Crystal  Space group  Theory  Result
AlVSbO6  P42nm  r²SCAN+U  rms vibrational amplitude of oxygen in the c direction at 298 K 0.058 Å; square root of the mean-square displacement (MSD) of O along an axis normal to c at 298 K 0.067 Å
SrGa₂As₂O₇  R32  DFT (r2SCAN)  high-frequency dielectric constant 3.07; ionic dielectric constant ε_ion 6.31; real part of the refractive index 1.75; optical anisotropy Δn 0.105; sub-bandgap reflectance 0.075; αe 19.0 Å³ per formula unit